Simulation summary

According to r²SCAN+rVV10 with HSE06 band edges, a Mn substitutional on Sn in monoclinic SnZnSbAs (No. 9) (remark: further charges may be stable) has a (−2/−1) level relative to the valence band maximum of 0.36 eV and a (−2/−1) level's depth below the conduction band minimum of 0.15 eV. According to r²SCAN with HSE06 band edges, S on O's site in HfOS (P213) (remark: further charges may be stable) has a (+2/+4) level relative to the valence band maximum of 0.41 eV, a (+2/+4) level's depth below the conduction band minimum of 3.60 eV, a (+1/+2) level relative to the valence band maximum of 0.64 eV, a (+1/+2) level's depth below the conduction band minimum of 3.38 eV, a (0/+1) level relative to the valence band maximum of 0.84 eV and a (0/+1) level's depth below the conduction band minimum of 3.17 eV.